{"formula": "trigonal sodium manganese oxide (Na₁₄Mn₂O₉)", "sg": "P3̄, #147", "xc": "r2SCAN+U and HSE06", "highest polar longitudinal frequency [cm-1]": 506}
{"formula": "triclinic strontium aluminum nitride (Sr₃Al₃N₅)", "sg": "P1̄, #2", "case": "hole carriers", "xc": "r2SCAN + SOC", "highest power factor over relaxation time (300 K) [×10¹⁰ W/(m K² s)]": 11, "highest power factor over relaxation time (600 K) [×10¹⁰ W/(m K² s)]": 13, "highest power factor over relaxation time (900 K) [×10¹⁰ W/(m K² s)]": 14}